crystal; functional; remark; result
amorphous Si39Mg34Al27 oxide; r2SCAN with HSE06's shift; a learned potential made the glass; "calculated band gap energy by the Tauc method 5.84 eV; n (λ = 633 nm) 1.608"
amorphous Ge25Se75; r2SCAN with HSE06's shift; a learned potential made the glass; n (λ = 1550 nm) 2.491
Ag20Ga19Ge27Se34 glass; r2SCAN with HSE06's shift; a learned potential made the glass; n (λ = 1550 nm) 4.497
Si0.74Ta0.26O2.13 glass; a learned potential; -; "dens. 3.433 g cm⁻³; atomic density 63.49 atoms/nm³; average cation coordination number 4.291"
In0.35Sn0.3Al0.2Ga0.15O1.65 glass; r2SCAN with HSE06's shift; a learned potential made the glass; n (λ = 633 nm) 1.983
amorphous Hf28Zr27Si25Ta20 oxide; DFT (r2SCAN); a learned potential made the glass; low-frequency dielectric constant 14.2
amorphous As36Ga28S36; r2SCAN+rVV10; a learned potential made the glass; "dens. 4.064 g cm⁻³; elastic modulus (E) 42.5 GPa; mean coordination number ⟨r⟩ 3.19; mean bond distance 2.383 Å; formation energy E_f -0.365 eV/atom"
Al0.55Si0.45OxNy glass (N/(N+O) = 0.11); DFT (r2SCAN); a learned potential made the glass; energy of formation -2.777 eV/atom